Calculated properties

r2SCAN+rVV10 gives Co$_{3}$Ge$_{2}$Si in #191 a ħω_p (max) of 8.42 eV and a maximum-to-median ratio of the three principal plasma frequencies of 3.8. r2SCAN+rVV10 predicts that lithium strontium germanide (LiSrGe$_{2}$) in #62 has a ħω_p (max) of 3.74 eV and a maximum-to-median ratio of the three principal plasma frequencies of 1.9. r2SCAN+rVV10 gives BaGe3 in P63/mmc a ħω_p (max) of 9.38 eV and a maximum-to-median ratio of the three principal plasma frequencies of 3.6. r2SCAN+rVV10 gives VP2 in C2/m a ħω_p (max) of 1.57 eV and a maximum-to-median ratio of the three principal plasma frequencies of 1.7.